Simulation summary

r2SCAN run on amorphous oxide with a metal composition of In:Ga:Zn = 3:2:1, O atom (neighbours Ga at 1.81 Å (which has 4 O), Ga at 1.87 Å (4 O), Ga at 1.99 Å (5 O); 3.29 Å from the defect) at an O vacancy holding one H (charge +1; as H on metal; the missing O was bonded to 2 In and 1 Ga; nearest metals In at 1.9 Å, In at 2.1 Å, Ga at 2.7 Å, Ga at 3.1 Å and Ga at 3.4 Å) (remark: not checked against measurements; a learned potential made the glass; without the cell's charged background, about 0.2 eV higher per unit of positive charge; with the core hole its sign may differ) finished: initial-state O 1s binding-energy shift (relative to its element's mean in the defect-free film) = 0.09 eV, initial-state O 1s binding-energy shift (relative to the same atom without the defect) = -0.24 eV
r2SCAN run on amorphous InGaZnO4 of low density (5.53 g/cm³), O atom (bonded to 1 In and 3 Zn; 2.79 Å from the defect) at an O vacancy with one H 4.3 Å away (charge +1; as H on metal; the missing O was bonded to 3 Ga and 1 Zn; the metals nearest to the vacant site are Ga at 2.1 Å, Zn at 2.2 Å, Ga at 2.4 Å, Ga at 2.5 Å and Ga at 3.1 Å) (remark: not checked against measurements; a learned potential made the glass; the structure isn't a minimum in HSE06; without the cell's charged background, about 0.2 eV higher per unit of positive charge; with the core hole its sign may differ) finished: initial-state O 1s binding-energy shift (relative to its element's mean in the defect-free film) = 0.28 eV, initial-state O 1s binding-energy shift (relative to the same atom without the defect) = 0.24 eV
r2SCAN run on a-In-Ga-O (cation ratio In:Ga = 1:5), O atom (bonded to 1 In and 2 Ga; 3.17 Å from the defect) at an O vacancy (charge +2; the missing O was bonded to 3 Ga; nearest metals Ga at 2.2 Å, Ga at 2.6 Å, Ga at 2.9 Å, Ga at 3.1 Å and Ga at 3.1 Å) (remark: not checked against measurements; a learned potential made the glass; without the cell's charged background, about 0.2 eV higher per unit of positive charge; with the core hole its sign may differ) finished: initial-state O 1s binding-energy shift (relative to its element's mean in the defect-free film) = 0.29 eV, initial-state O 1s binding-energy shift (relative to the same atom without the defect) = 0.04 eV
r2SCAN run on amorphous oxide with a metal composition of In:Ga:Zn = 1:1:2, O atom (bonded to 1 Ga and 2 Zn; 2.80 Å from the defect) at an O vacancy with one H 2.2 Å away (charge -1; as H on metal; the missing O was bonded to 2 Ga and 1 Zn; the metals nearest to the vacant site are Ga at 1.6 Å, Zn at 1.7 Å, Ga at 2.7 Å, Zn at 3.1 Å and Zn at 3.2 Å) (remark: not checked against measurements; a learned potential made the glass; metals trap two of the electrons, and in HSE06 such forms are almost never as stable as charge +1; includes a lasting rearrangement of the glass; without the cell's charged background, about 0.2 eV higher per unit of positive charge; with the core hole its sign may differ) finished: initial-state O 1s binding-energy shift (relative to its element's mean in the defect-free film) = -0.25 eV, initial-state O 1s binding-energy shift (relative to the same atom without the defect) = -0.10 eV
r2SCAN run on amorphous oxide with a metal composition of In:Ga:Zn = 2:1:3, O atom (bonded to 3 In and 1 Zn; 3.99 Å from the defect) at an O vacancy holding two H (charge 0; as two H on metals; the missing O was bonded to 1 Ga and 3 Zn; nearest metals Zn at 1.9 Å, Zn at 2.0 Å, Zn at 2.5 Å, Ga at 3.2 Å and Zn at 3.3 Å) (remark: not checked against measurements; a learned potential made the glass; with the core hole its sign may differ) finished: initial-state O 1s binding-energy shift (relative to its element's mean in the defect-free film) = -0.07 eV, initial-state O 1s binding-energy shift (relative to the same atom without the defect) = 0.05 eV
r2SCAN run on amorphous In-Ga-Zn oxide (In:Ga:Zn = 1:3:2), O atom (bonded to 3 Ga and 1 Zn; 2.70 Å from the defect) at an O vacancy with one H 3.6 Å away (charge -1; as H on metal; the missing O was bonded to 1 Ga and 3 Zn; the metals nearest to the vacant site are Zn at 1.2 Å, Ga at 1.6 Å, Zn at 2.4 Å, Ga at 3.0 Å and Ga at 3.5 Å) (remark: not checked against measurements; a learned potential made the glass; metals trap two of the electrons, and in HSE06 such forms are almost never as stable as charge +1; without the cell's charged background, about 0.2 eV higher per unit of positive charge; with the core hole its sign may differ) finished: initial-state O 1s binding-energy shift (relative to its element's mean in the defect-free film) = 0.29 eV, initial-state O 1s binding-energy shift (relative to the same atom without the defect) = 0.02 eV
r2SCAN run on amorphous In-Zn oxide (In:Zn = 5:1), O atom (bonded to 2 In and 2 Zn; 2.77 Å from the defect) at an O vacancy with one H 2.3 Å away (charge -1; as H on metal; the missing O was bonded to 1 In and 2 Zn; the metals nearest to the vacant site are Zn at 1.5 Å, Zn at 1.6 Å, In at 1.8 Å, In at 3.0 Å and In at 3.7 Å) (remark: not checked against measurements; a learned potential made the glass; it may ionize in a larger cell; metals trap two of the electrons, and in HSE06 such forms are almost never as stable as charge +1; without the cell's charged background, about 0.2 eV higher per unit of positive charge; with the core hole its sign may differ) finished: initial-state O 1s binding-energy shift (relative to its element's mean in the defect-free film) = -0.24 eV, initial-state O 1s binding-energy shift (relative to the same atom without the defect) = 0.02 eV
r2SCAN run on a-In-Ga-O (cation ratio In:Ga = 3:1), O atom (bonded to 4 In; 2.91 Å from the defect) at an O vacancy (charge 0; the missing O was bonded to 3 In and 1 Ga; nearest metals In at 1.5 Å, In at 2.4 Å, Ga at 2.5 Å, In at 2.6 Å and In at 2.8 Å) (remark: not checked against measurements; a learned potential made the glass; it may ionize in a larger cell; includes a lasting rearrangement of the glass; with the core hole its sign may differ) finished: initial-state O 1s binding-energy shift (relative to its element's mean in the defect-free film) = -0.06 eV, initial-state O 1s binding-energy shift (relative to the same atom without the defect) = -0.34 eV
r2SCAN run on amorphous oxide with a metal composition of In:Ga:Zn = 4:1:1, O atom (bonded to 2 In, 1 Ga and 1 Zn; 3.36 Å from the defect) at an O vacancy holding one H (charge +1; as H on metal; the missing O was bonded to 2 In, 1 Ga and 1 Zn; nearest metals Ga at 1.9 Å, In at 2.3 Å, Zn at 2.5 Å, In at 2.7 Å and In at 3.9 Å) (remark: not checked against measurements; a learned potential made the glass; without the cell's charged background, about 0.2 eV higher per unit of positive charge; with the core hole its sign may differ) finished: initial-state O 1s binding-energy shift (relative to its element's mean in the defect-free film) = 0.32 eV, initial-state O 1s binding-energy shift (relative to the same atom without the defect) = 0.14 eV
r2SCAN run on amorphous oxide with a metal composition of In:Ga:Zn = 1:4:1, O atom (bonded to 2 In and 2 Ga; 3.12 Å from the defect) at an O vacancy holding one H (charge -1; as H on metal; the missing O was bonded to 1 In, 1 Ga and 2 Zn; nearest metals Zn at 1.9 Å, Zn at 2.0 Å, Ga at 2.2 Å, In at 2.2 Å and Ga at 3.4 Å) (remark: not checked against measurements; a learned potential made the glass; metals trap two of the electrons, and in HSE06 such forms are almost never as stable as charge +1; includes a lasting rearrangement of the glass; without the cell's charged background, about 0.2 eV higher per unit of positive charge; with the core hole its sign may differ) finished: initial-state O 1s binding-energy shift (relative to its element's mean in the defect-free film) = 0.43 eV, initial-state O 1s binding-energy shift (relative to the same atom without the defect) = 0.03 eV
r2SCAN run on a-Ga-Zn-O (cation ratio Ga:Zn = 1:2), O atom (bonded to 1 Ga and 3 Zn; 2.93 Å from the defect) at interstitial H (charge -1; as H on metal; nearest metals Ga at 1.6 Å, Ga at 2.4 Å, Zn at 3.0 Å, Zn at 3.2 Å and Zn at 3.3 Å) (remark: not checked against measurements; a learned potential made the glass; usually not the lowest form at this charge; includes a lasting rearrangement of the glass; without the cell's charged background, about 0.2 eV higher per unit of positive charge; with the core hole its sign may differ) finished: initial-state O 1s binding-energy shift (relative to its element's mean in the defect-free film) = -0.01 eV, initial-state O 1s binding-energy shift (relative to the same atom without the defect) = 0.13 eV
r2SCAN run on a-In-Zn-O (cation ratio In:Zn = 2:1), O atom (bonded to 4 Zn; to 1 In and 3 Zn without the defect; 2.70 Å from the defect) at interstitial H (charge -1; as a hydroxyl; nearest metals Zn at 2.4 Å, Zn at 2.6 Å, In at 2.7 Å, In at 2.8 Å and In at 2.8 Å) (remark: not checked against measurements; a learned potential made the glass; it may ionize in a larger cell; metals trap two of the electrons, and in HSE06 such forms are almost never as stable as charge +1; without the cell's charged background, about 0.2 eV higher per unit of positive charge; with the core hole its sign may differ) finished: initial-state O 1s binding-energy shift (relative to its element's mean in the defect-free film) = -0.11 eV, initial-state O 1s binding-energy shift (relative to the same atom without the defect) = -0.62 eV